DFT results

compound	space group	system	method	remark	non-radiative electron-capture barrier by Marcus theory, starting from charge state +5 [eV]
monoclinic ZrO2	P21/c	C on O's site, on the O site with 3 Zr neighbours at a mean 2.09 Å, net spin 1 μB at charge +5 and 0 μB at charge +4, in a metastable form at charge +5	r2SCAN meta-GGA	it has rearranged away from the named sites; one charge is never the lowest (negative U); from an extrapolated curve; such barriers missed their lab check, and real ones can be far lower	0.45